Calculated properties

With r²SCAN+D3(BJ), we obtain for an isolated sheet of MoWSSe3 (#11) (2 layers) a cleavage energy of 0.5 J/m^2. With HSE06+D3, we obtain for an isolated sheet of GaSBr (#31) (3 layers) a cleavage energy of 0.2 J/m^2. Calculations on an isolated sheet of AlPSe3 (#146) (1 layer) with rVV10 yield a cleavage energy of 0.4 J/m^2. Calculations on an isolated sheet of monoclinic GaTe (1 layer) with r²SCAN+D3(BJ) yield a cleavage energy of 0.3 J/m^2.